m-hafnium(IV) oxide, H_i–H_i, total magnetic moment 1 μB for q = -1 and 0 μB for q = -2, metastable configuration at q = -2 | r²SCAN (remark: one charge is never the lowest (negative U); the pair isn't bound at some charges; such values missed their lab check) | E_rel (q = -1, from the q = -2 geometry) 2.29 eV | E_rel (q = -2, from the q = -1 geometry) 1.95 eV